According to transition-state theory on HSE06-D3(BJ)//r²SCAN+rVV10 with a ωB97M-V cluster correction, the etch step (*Si)2(*SiF)Si• + HCl(g) → (*Si)2(*SiF)SiCl + H(g) (the dangling bond taking Cl from HCl) on F-Si(100) surface (2×1, 1 F on each dimer atom) (1.18 nm² surface cell) (remark: r2SCAN+rVV10 missed its lab check on barriers; semilocal DFT tends to lower or remove radicals' barriers) has a log10 of the rate of crossing the barrier in s⁻¹ (from the gas at 1 Torr, per free site, 25 °C) of -8.9, a log10 of the rate of crossing the barrier in s⁻¹ (from the gas at 1 Torr, per free site, 250 °C) of -3.3, a log10 of the rate of crossing the barrier in s⁻¹ (from the gas at 1 Torr, per free site, 600 °C) of -0.1, a log10 of the rate constant of crossing the barrier in s⁻¹ (from the adsorbed state, 25 °C) of -3.5, a log10 of the rate constant of crossing the barrier in s⁻¹ (from the adsorbed state, 250 °C) of 3.8 and a log10 of the rate constant of crossing the barrier in s⁻¹ (from the adsorbed state, 600 °C) of 7.7.

According to transition-state theory on r²SCAN+rVV10, the reaction O-H* + Si(nPr)Cl3 → O-Si(nPr)Cl2* + HCl (first ligand exchange) on amorphous SiO2 with 4.1 OH/nm² (1.45 nm² surface cell) (remark: this method missed its lab check on barriers; a higher saddle may lie on the way; one patch of a glass that a learned potential made) has a log10 of the rate of crossing the barrier in s⁻¹ (from the gas at 1 Torr, per free site, 100 °C) of -8.0, a log10 of the rate of crossing the barrier in s⁻¹ (from the gas at 1 Torr, per free site, 200 °C) of -6.6, a log10 of the rate of crossing the barrier in s⁻¹ (from the gas at 1 Torr, per free site, 300 °C) of -5.6, a log10 of the rate of crossing the barrier in s⁻¹ (from the gas at 1 Torr, per free site, 400 °C) of -5.0, a log10 of the rate constant of crossing the barrier in s⁻¹ (from the adsorbed state, 100 °C) of -5.1 and a log10 of the rate constant of crossing the barrier in s⁻¹ (from the adsorbed state, 200 °C) of -1.6.

At the transition-state theory on RPBE//r²SCAN+rVV10 level, the etch step (*Ge)(*Si)SiCl2 + HCl(g) → (*Si)SiCl3 + *GeH (HCl breaking the Si-Ge back bond; once the site has reacted with 1 Cl2) on 2×1-reconstructed Si0.5Ge0.5(100) surface, one Cl per dimer atom (1.22 nm² surface cell) (remark: r2SCAN+rVV10 missed its lab check on barriers; a lower path may exist; includes the strain of a crowded layer; one random arrangement of the alloy) shows a log10 of the rate of crossing the barrier in s⁻¹ (from the gas at 1 Torr, per free site, 25 °C) of -36.4, a log10 of the rate of crossing the barrier in s⁻¹ (from the gas at 1 Torr, per free site, 250 °C) of -19.8 and a log10 of the rate of crossing the barrier in s⁻¹ (from the gas at 1 Torr, per free site, 600 °C) of -10.8.